crystal	symmetry	system	theory	remark	calculated energy gap [eV]
rhombohedral GeSi13	#160	+3.6% isotropic strain within the (0001) plane	rev-vdW-DF2	-	0.30
trigonal NbCrGe	#156	-	PW91	-	0.00
rhombohedral PbSi4C5	#160	-3.6% isotropic strain within the (0001) plane	PBE	doubtful: the gap is so narrow that the bands may be crossed or inverted	0.06
monoclinic TiVO4	#7	uniaxial strain ε = +0.5% along [001]	LDA+U	-	0.90